Simulation summary

Hf3Ta4N7 in C2/m
functional: DFT (PBEsol)
remark: without LO-TO splitting
ω_max(Γ): 636 1/cm

MoCo5 in Cmmm, biaxially strained by -3% in the (100) plane
functional: DFT (PBEsol)
magnetization M: 0.59 μB per atom

WRu3FeSi5 in P4mm
functional: vdW-DF-cx
remark: doubtful: it includes the strain energy of another functional's geometry
formation enthalpy: -0.45 eV per atom

Ti3Zn5 in Pmmm
functional: MVS
average DOS within approximately ±0.2 eV of the Fermi level: 0.558 states/eV per atom
spin polarisation near the Fermi level: -0.23 %
maximum site-projected spin moment: 0.774 Bohr magnetons

BNH5Br in Cmc2_1
functional: rev-vdW-DF2
cell volume per atom: 10.7 Å³ per atom

In4Al3P6Sb in R3m
functional: DFT (PBEsol)
cell volume per atom: 24.4 Å³ per atom

Zr2Sn3S2Se8 in P3m1
functional: SevenNet-l3i5+D3(BJ) (machine-learned potential)
formation enthalpy: -0.79 eV per atom

InGa2Al3Sb6 in R3
functional: r2SCAN meta-GGA
orientationally averaged effective hole mass (harmonic average): 0.138 m₀
Hill shear modulus: 30.81 GPa
modulus of elasticity (Hill average): 77.35 GPa
C11: 98.46 GPa
C12: 35.24 GPa

LuYTl6 in P4/mmm
functional: LAK
remark: doubtful: it includes the strain energy of another functional's geometry
formation enthalpy: 0.03 eV per atom

HgVS2 in Pmc2_1, FM state
functional: r2SCAN+D3(BJ)
average DOS within approximately ±0.4 eV of the Fermi level: 0.355 states/eV per atom
spin polarisation near the Fermi level: -55.97 %
maximum site-projected spin moment: 0.816 Bohr magnetons

ZnFe3S4 in P-43m
functional: WC
remark: not the ground state; doubtful
lowest optical phonon frequency at Γ (imaginary shown as negative): 100.3 1/cm

Ta2MnCuPt12 in I4/mmm, biaxially strained by -1% in the (001) plane
functional: DFT (PBEsol)
cell volume per atom: 14.8 Å³ per atom

LiNaBi2Te4 in Imma, Imma ordered phase, 62% dissimilar pairs
functional: SOGGA
remark: doubtful: it includes the strain energy of another functional's geometry
formation enthalpy: -0.42 eV per atom

In2AlPSb2 in F222
functional: DFT (PBEsol)
formation enthalpy: 0.05 eV per atom

Cd3HgS4 in Amm2, +0.75% biaxial strain in the (010) plane
functional: v2-sregTM
median optical transition energy: 5.133 eV

CaMg2Ru in Cmcm
functional: r2SCAN meta-GGA
average DOS within approximately ±0.2 eV of the Fermi level: 0.470 states/eV per atom